Calculated properties

At the DD-PBE0 level, the Cl_O defect in a-In-Ga-O (In/Ga = 1/1) (site: O, original coordination: 2 Ga (1.84, 1.84 Å) + 1 In (2.18 Å), Fermi level: CBM, reference states: ½Cl2 and ½O2) (remark: a learned potential made the glass; not checked against measurements; one site in one model; the ion has left its site, so it's more like an interstitial near a neutral vacancy) shows a formation energy (charge -1) of 3.12 eV. According to optB88-vdW//rev-vdW-DF2, CCHCCHO adsorbed on Ru(10-15) (remark: the same calculation in rev-vdW-DF2 missed its lab check) has a formation energy (against CH4(g), H2O(g) and H2(g)) of 3.71 eV.